DFT results

Calculations on the gas-phase dissociative electron attachment e⁻ + HfMeCl2 → HfCl2⁻ + CH3 with r2SCAN-D4//ωB97X-D3(BJ) (remark: not checked against measurements) yield a 0 K thermochemical threshold energy of 1.95 eV.
Calculations on electron-impact ion-pair formation from gas-phase OsBr3 giving OsBr2⁺ and Br⁻ with PBE0-D3(BJ)//ωB97X-D3(BJ) (remark: not checked against measurements) yield a 0 K thermochemical threshold energy of 8.28 eV.
Calculations on the gas-phase dissociative electron attachment e⁻ + Ge(O)Me → GeO + CH3⁻ with B2GP-PLYP-D3(BJ)//ωB97X-D3(BJ) (remark: not checked against measurements) yield a 0 K thermochemical threshold energy of 0.45 eV.
With r2SCAN-D4//ωB97X-D3(BJ), we obtain for electron-impact cracking of Cr(CO)6 gas to Cr(CO)5⁺ + CO + 2e⁻ (remark: the double hybrid and the other functionals disagree; a ground state's spin is unsure) a 0 K thermochemical threshold energy of 10.30 eV.
With PBE0-D3(BJ)//ωB97X-D3(BJ), we obtain for the gas-phase dissociative ionization e⁻ + GeCl3(NH2) → GeCl3⁺ + NH2 + 2 e⁻ (remark: not checked against measurements) a 0 K thermochemical threshold energy of 11.94 eV.
Calculations on the gas-phase dissociative electron attachment e⁻ + HF → F⁻ + H with PBE0-D3(BJ)//ωB97X-D3(BJ) (remark: not checked against measurements) yield a 0 K thermochemical threshold energy of 2.41 eV.
Calculations on the gas-phase ion-pair formation e⁻ + HfCl4(SMe2) → HfCl3(SMe2)⁺ + Cl⁻ + e⁻ with PBE0-D3(BJ)//ωB97X-D3(BJ) (remark: not checked against measurements) yield a 0 K thermochemical threshold energy of 7.28 eV.
Calculations on ion-pair dissociation of gaseous MgF into Mg⁺ and F⁻ by electron impact with ωB97M-V//ωB97X-D3(BJ) (remark: not checked against measurements) yield a 0 K thermochemical threshold energy of 8.62 eV.
Calculations on electron-impact ion-pair formation from gas-phase SiF(OSiH3) giving Si(OSiH3)⁺ and F⁻ with r2SCAN-D4//ωB97X-D3(BJ) (remark: not checked against measurements) yield a 0 K thermochemical threshold energy of 9.59 eV.
With CCSD(T)//ωB97X-D3(BJ), we obtain for the gas-phase ion-pair formation e⁻ + BH2Ph → BH2⁺ + Ph⁻ + e⁻ (remark: not checked against measurements) a 0 K thermochemical threshold energy of 12.23 eV.
Calculations on the gas-phase ion-pair formation e⁻ + GeH(OMe)2 → Ge(OMe)2⁺ (rearranged) + H⁻ + e⁻ with ωB97M-V//ωB97X-D3(BJ) (remark: not checked against measurements) yield a 0 K thermochemical threshold energy of 9.13 eV.
With B2GP-PLYP-D3(BJ)//ωB97X-D3(BJ), we obtain for the gas-phase dissociative electron attachment e⁻ + AsCl2(NHtBu) → AsCl(NHtBu)⁻ + Cl (remark: not checked against measurements) a 0 K thermochemical threshold energy of 1.92 eV.